Simulation summary

formula  symmetry  case  functional  remark  result
delta-Al3Ni2  P-3m1  (10-10) surface, 3.5 Å film  PET-OMat-S (machine-learned potential)  -  γ_surf 2.1 J/m^2
Hg₃Zn₂SeTe₄  Cm, No. 8  neutral Te-site vacancy (VTe) (site 4 of 4), supercell size: 30 atoms  HSE06+D3(BJ)  -  calculated largest energy gap near the Fermi level 0.594 eV; calculated E_LUMO − E_HOMO 0.594 eV
ZrGeO4  I41/a  (001) surface, 10.5 Å film  HSE06@PBE  -  electron affinity χ 3.1 eV
HfTiS₂Se₂  Pm, No. 6  nanosheet, thickness of 2 layers  PBE+D3(BJ)  -  average nearest-neighbor distance 2.494 Å; out-of-plane distance between the outermost atoms 8.919 Å; average spacing between adjacent layers 5.858 Å
layered LiNbO₂  -  neutral Nb-site vacancy (VNb), supercell size: 32 atoms, reference: pure elements  r²SCAN  -  E_f 3.9 eV
ε-AuSn₂  -  Sb substituting for Sn (SbSn) (site 1 of 2), 1/16 substitution  GGA-PBE  -  density of states N(E) averaged over approximately EF ± 0.4 eV 0.387 states/eV per atom
HfPtSi₂  Pmn2₁, No. 31  As substituting for Si (AsSi) (next to 3 Hf, 4 Pt and 3 Si), 1/16 substitution  rev-vdW-DF2  doubtful: it includes the strain energy of another functional's geometry  substitutional energy 0.8 eV
(112̄0)-oriented AlBAs₂ surface  R3m, No. 160  slab thickness = 16.7 Å  GGA-PBE  -  electron affinity χ 4.4 eV